DFT results

Crystal	Symmetry	System	Method	Calculated largest energy gap near the Fermi level [eV]	Calculated highest occupied to lowest unoccupied eigenvalue gap [eV]	experiment
wurtzite-stannite Cu2ZnSiSe4	-	-	DD-RSH-CAM	2.134	2.134	band gap 2.2 eV (wurtz-stannite, 300 K, indirect)
NbOBrI2	C2/m	-	r²SCAN+rVV10	0.863	0.863	-
InAl3As2Sb2	Cmm2, no. 35	cadmium substitutional on aluminum (Cd(Al)) (site 1 of 2), 1 in 12	HSE06 hybrid DFT	0.999	0.000	-
ZrSn2SSe5	Cm, no. 8	neutral sulfur-on-tin antisite (S(Sn)) (next to 2 S and 4 Se), 27-atom cell	HSE06+D3(BJ)	0.967	0.967	-
K2AgCoH6	P-3m1, no. 164	neutral missing potassium atom (V(K)), 30-atom cell	AM05	1.722	0.000	-
Sr3GeO5	P-43m, no. 215	-	MN15-L	2.556	2.556	-
LiCa4B3N6	Im-3m	-	B1WC	3.256	3.256	-
PdSi7O16	P1, no. 1	middle pair	r²SCAN+D3(BJ)-ATM	2.259	0.427	-
RbFeSe2	C2/c, no. 15	neutral missing rubidium atom (V(Rb)), 32-atom cell	HSE06 hybrid DFT	1.784	0.000	-
W3MoS2Se6	P-6m2	I substituting for S, 1 in 6	optB86b-vdW	0.429	0.000	-
Ge6SSe3Te2	P3m1	-	HSE06 hybrid DFT	0.693	0.693	-
ScGaN2	Cm, no. 8	-	r²SCAN+D3(BJ)-ATM+SOC	2.297	2.297	-
InBiO4	P2/c	-	rev-vdW-DF2	1.334	0.000	-
La2Cd2PSbO2	P4mm, no. 99	neutral missing lanthanum atom (V(La)) (site 1 of 2), 32-atom cell	N12	1.090	0.000	-
Ga5AlN5As	P3, no. 143	indium substitutional on gallium (In(Ga)) (site 3 of 3), 6.67% In	DFT-LDA	1.268	1.268	-
Sn3Si5	Pm	-	HISS	1.007	1.007	-